Simulation summary

Q: What does r²SCAN+rVV10 give for silver substituting for copper in Au1 Cu1 (P-3m1) (on 1 of 18 sublattice sites)?
A: The ΔE_sub is -0.11 eV.

Task: estimate the r2SCAN result for a neutral lithium vacancy defect (site 2 of 2) in Cl8 Cr1 Li5 (Cmmm) (28-site supercell, all Δμ = 0 relative to the elemental phases).
Answer: formation enthalpy 4.98 eV

Task: estimate the HISS result for a two-dimensional crystal of Se2 Sn1 Zn1 (P63mc) (3 layers thick) (remark: doubtful).
Answer: ionization potential 7.03 eV

Task: estimate the LDA result for the Cd1 O1(111) surface (Pm-3n) (5.4 Å thick film).
Answer: CBM depth below vacuum 4.99 eV

Q: What does PBEsol give for germanium substituting for indium (next to 12 Cu, 1 In and 3 Mg) in Cu8 In3 Mg1 (Cm) (on 1 of 9 sublattice sites)?
A: The electronic density of states near the Fermi level (within about 0.4 eV) is 0.329 states/eV per atom.

Task: estimate the r²SCAN+D3(BJ)-ATM result for Mo substituting for V (site 1 of 9) in V9Te8 (P1) (1 in 18) (remark: doubtful: it includes the strain energy of another functional's geometry).
Answer: ΔE_sub 0.53 eV

Q: What does HSE06 give for the Ag1 Pt2 Zn2(101) surface (P4/mbm) (10.5 Å thick film)?
A: The computed energy gap is 0.00 eV.

Q: What does HSE06 give for the Au5 Sr1 Zn1(100) surface (I-4m2) (7.1 Å thick film)?
A: The work function is 4.39 eV.